Computed values

At the DFT (r2SCAN) level, huntite-type erbium aluminum borate (at 600 K) shows a median heat-carrier MFP of 7.6 nm, a median heat-carrier speed of 3.1 km s⁻¹ and a median τ_ph (heat carriers) of 2.2 ps.
At the r2SCAN+rVV10 level, rubidium holmium sulfide (RbHoS2) (R-3m) (at 300 K) shows a median heat-carrier MFP of 29 nm, a median heat-carrier speed of 2.0 km s⁻¹ and a median τ_ph (heat carriers) of 14 ps.
At the r2SCAN+rVV10 level, Hg2GeSiAs4 (I-4) (at 300 K) shows a median heat-carrier MFP of 14 nm, a median heat-carrier speed of 1.6 km s⁻¹ and a median τ_ph (heat carriers) of 11 ps.
According to DFT (r2SCAN), InAlWO6 (P-31c) (at 300 K) has a median heat-carrier MFP of 48 nm, a median heat-carrier speed of 3.0 km s⁻¹ and a median τ_ph (heat carriers) of 12 ps.